harmonic transition-state theory on RPBE//rev-vdW-DF2 gives the surface step RuOF₄* + Al* → RuOF₃* + AlF* on the (0001) face of ruthenium (remark: further bonds break past the saddle) a log10 of the backward rate constant in s⁻¹ (300 °C, per site at unit coverages) of -9.9. harmonic transition-state theory on rev-vdW-DF2 predicts that *MoO₂ → *MoO + *O on Mo(110) predosed with oxygen to 10.7 atoms nm⁻² (surface cell area 1.12 nm²) (remark: this method missed its lab check on clean surfaces' barriers; the layer rearranges into a higher form than its reference, and a lower one may exist; an adsorbed state may be short-lived; the layer has a lower arrangement that the search missed; the barrier may be too high, as the path starts above the reactants' lowest state; the saddle has no imaginary mode on a rigid slab; the barrier may be too low, as DFT didn't follow the whole path) has a log10 of the backward rate constant in s⁻¹ (300 °C, per site at unit coverages) of -0.7. harmonic transition-state theory on r²SCAN+rVV10//rev-vdW-DF2 predicts that the dissociation of adsorbed SiH₂F into adsorbed SiH₂ and F on Rh(211) (remark: the same calculation in rev-vdW-DF2 missed its lab check on barriers; only an estimate, as no saddle converged; the slab's lower magnetic state isn't used) has a log10 of the backward rate constant in s⁻¹ (300 °C, per site at unit coverages) of 5.3. harmonic transition-state theory on rev-vdW-DF2 gives the reaction H2* + I* → HI* + H* on Si-terminated hexagonal MoSi2(10-11) (remark: this method missed its lab check on barriers; DFT didn't follow the whole path) a log10 of the backward rate constant in s⁻¹ (300 °C, per site at unit coverages) of 9.8. harmonic transition-state theory on rev-vdW-DF2 gives the reaction CH2CHCHCH2* → CH2CHCHCH* + H* on Si-terminated C54-TiSi2(111) (remark: this method missed its lab check on barriers; the surface itself rearranges) a log10 of the backward rate constant in s⁻¹ (300 °C, per site at unit coverages) of 5.1. harmonic transition-state theory on optB88-vdW//rev-vdW-DF2 predicts that the reaction NbI5* + SiH3* → NbI4* + SiH3I* on Si-terminated NbSi2(10-12) (remark: the same calculation in rev-vdW-DF2 missed its lab check on barriers; the surface itself rearranges; only an estimate, as no saddle converged) has a log10 of the backward rate constant in s⁻¹ (300 °C, per site at unit coverages) of 3.2.